Formula & Space group & Method & Calculated electronic band gap [eV] \\
\hline
C19H11Br2NO & P-1, no. 2 & HSE06 hybrid DFT & 3.46 \\
PuMgBr6 & P-31m, no. 162 & r2SCAN+rVV10 & 0.92 \\
TeF4 & P212121, no. 19 & HSE06 hybrid DFT & 5.88 \\
CeLaSiCl2 & P3m1, no. 156 & HSE06 hybrid DFT & 0.65 \\
C18H20MnN4O6S2 & P-1, no. 2 & r2SCAN+rVV10 & 0.88 \\
SnGa2Au2 & P63/mmc, no. 194 & HSE06 hybrid DFT & 0.00 \\
Tl2NpO2F4 & C2/m & HSE06 hybrid DFT & 3.90 \\
Bi3Pd4Sr2Sb & P-4m2, no. 115 & HSE06 hybrid DFT & 0.00 \\
C8H10O8 & P21/c & HSE06 hybrid DFT & 2.98 \\
BiSbAs & C2/m, no. 12 & HSE06 hybrid DFT & 0.00 \\
Cr2ScAgO7 & C2, no. 5 & HSE06 hybrid DFT & 1.48 \\
Hg3SbI3 & Pm, no. 6 & HSE06 hybrid DFT & 1.08 \\